First-principles data

Compound & Symmetry & System & Theory & Remark & Result \\
\hline
bond-breaking step MoF₆* → MoF₅* + F* on aluminum-precovered molybdenum (110), 14.3 Al nm⁻² & - & 1.12 nm² cell & optB88-vdW//rev-vdW-DF2 & the same calculation in rev-vdW-DF2 missed its lab check on clean surfaces' barriers; an adsorbed state may be short-lived; the saddle is mainly another motion than the bond's breaking & forward activation barrier from the adsorbed reactant 0.24 eV \\
Ru₃₅Ti₆₅ in the amorphous state & - & melt-quenched, atoms at rest & r²SCAN + Kubo-Greenwood on PBEsol geometries & this method missed its lab check on glasses; one sample is partly crystalline; a learned potential made the glass & residual (temperature-independent) part of the resistivity 157 micro-ohm cm \\
GaN & - & complex of a substitutional beryllium impurity at the gallium site and a substitutional phosphorus impurity at the nitrogen site (Be_Ga–P_N), charge +1 & r2SCAN meta-GGA & such values missed their lab check, which had only other elements & Ga 2p XPS binding energy shift from the pristine host (initial-state approximation, one atom 2.8 Å away from the defect center) 0.83 eV; initial-state Ga 2p BE shift vs. the perfect crystal (avg. of 2 atoms, 3.0 Å from defect center) 0.42 eV; initial-state Ga 2p BE shift vs. the perfect crystal (avg. of 2 atoms, 3.1 Å from defect center) 0.54 eV; Ga 2p XPS binding energy shift from the pristine host (initial-state approximation, one atom 3.3 Å away from the defect center) 0.22 eV; Ga 2p XPS binding energy shift from the pristine host (initial-state approximation, one atom 3.5 Å away from the defect center) 0.31 eV; Ga 2p XPS binding energy shift from the pristine host (initial-state approximation, one atom 3.6 Å away from the defect center) 0.17 eV \\
beta-Ga2O3 & C2/m & Rh on Ga's site, on the Ga site with 6 O neighbours at a mean 2.00 Å, net spin 2 μB at charge +2 and 1 μB at charge +1 & HSE06 hybrid DFT & - & (+2/+1) charge transition level above the VBM 0.32 eV; (+2/+1) charge transition level below the CBM 3.89 eV \\